Formula, System, Functional, Remark, ¹⁷O quadrupolar coupling constant C_Q [MHz]
amorphous InGaZnO4, "O atom (bonded to 1 In, 1 Ga and 2 Zn; 2.82 Å from the defect) at an O vacancy holding one H (charge +1; as H on metal; the missing O was bonded to 2 In, 1 Ga and 1 Zn; nearest metals Ga at 1.7 Å, In at 2.4 Å, Zn at 2.6 Å, In at 2.8 Å and Zn at 3.2 Å)", HSE06 on r²SCAN geometries, "such values missed their lab check; a learned potential made the glass; the sign means little, as η is near 1", 2.98